Calculated properties

Compound; Symmetry; Method; V/N [Å3/atom]
Mg6Sb5; R-3c; r²SCAN+rVV10; 28